{"compound": "Ni3Ga2As", "space_group": "Pnma", "system": "(011) surface, no spin", "method": "GGA-PBEsol", "E_surf [J/m2]": 1.53}
{"compound": "Ru2OBr2Cl4(001) surface", "space_group": "C2/m", "method": "r2SCAN+rVV10", "E_surf [J/m2]": 0.14}
{"compound": "tungsten iron carbide (WFe7C)", "space_group": "I-4m2", "system": "(103) surface plane", "method": "r2SCAN meta-GGA", "E_surf [J/m2]": 2.58}
{"compound": "indium tin antimonide (InSn2Sb)", "space_group": "Pmmn", "system": "(021) surface plane", "method": "r2SCAN+rVV10", "remark": "perhaps lowered by a distortion", "E_surf [J/m2]": 0.60}
{"compound": "NiAs-type MgTe(10-10) surface", "method": "r2SCAN+rVV10", "E_surf [J/m2]": 0.61}
{"compound": "magnesium zirconium nitride (MgZrN2)", "space_group": "R-3m", "system": "(10-14) surface plane", "method": "r2SCAN meta-GGA", "E_surf [J/m2]": 1.27}
{"compound": "Na4Li7Cu3SnTe9(601) surface", "space_group": "C222_1", "method": "r2SCAN meta-GGA", "remark": "may be polar", "E_surf [J/m2]": 0.33}
{"compound": "As2O3(10-5) surface", "space_group": "P2_1", "method": "r2SCAN+rVV10", "E_surf [J/m2]": 0.40}
{"compound": "Cs-Pt-Al compound CsPt2Al", "space_group": "I-42d", "system": "(001) surface plane", "method": "r2SCAN meta-GGA", "remark": "perhaps lowered by a distortion", "E_surf [J/m2]": 0.14}
{"compound": "Zr3Co3GaSi2", "space_group": "P-62m", "system": "(21-31) surface", "method": "r2SCAN meta-GGA", "E_surf [J/m2]": 2.26}
{"compound": "silver arsenide (AgAs3)", "space_group": "I-42d", "system": "(211) surface plane", "method": "r2SCAN+rVV10", "E_surf [J/m2]": 0.49}
{"compound": "Ti-W-Fe compound TiW2Fe", "space_group": "Fm-3m", "system": "(211) surface plane", "method": "r2SCAN meta-GGA", "E_surf [J/m2]": 2.74}
{"compound": "Hf-Ta-Bi compound Hf3Ta3Bi2", "space_group": "R32", "system": "(12-32) surface plane", "method": "r2SCAN meta-GGA", "E_surf [J/m2]": 1.34}
{"compound": "Ca-Mg-Cu compound CaMgCu4", "space_group": "F-43m", "system": "(331) surface plane", "method": "r2SCAN meta-GGA", "E_surf [J/m2]": 1.18}
{"compound": "CuSnCl3", "space_group": "R-3c", "system": "(11-23) surface", "method": "r2SCAN+rVV10", "remark": "may be polar", "E_surf [J/m2]": 0.28}
{"compound": "molybdenum iron carbide (Mo3Fe2C)", "space_group": "P4_132", "system": "(211) surface plane", "method": "r2SCAN meta-GGA", "E_surf [J/m2]": 2.70}